Calculated properties

Task: estimate the DFT-HSE06 result for La,Mo-codoped polar orthorhombic HfO2 (Pca2₁) with 12.5% La and 6.25% Mo on the cation sites (no applied stress, random alloy modelled by one Hf26La4Mo2O64 SQS, single-domain, axis convention: 1 the longest axis, 3 parallel to P on the fluorite-referenced branch) (remark: not checked against measurements).
Answer: piezoelectric constant d33,f of a clamped film (along c) -9.66 pm/V

Q: What does r2SCAN ΔSCF on r2SCAN+rVV10 geometries give for a C atom (in C13H17HfO; bonded to H, 2 C and Hf; one of 8 alike) of reacted Hf(MeCp)2Me(OMe) (split into C13H17HfO (on O) and CH3 (on Cu)) on bare Cu2O(111) (coverage 0.81 per nm²) (remark: its lab check passed, but had no case like this; another termination may be more stable; the surface is metastable, as it has a lower form; includes a rearrangement of the slab; other products may be lower)?
A: The core-level C 1s binding energy (from the vacuum level of the adsorbate-free surface, calibrated to one measured line) is 289.81 eV.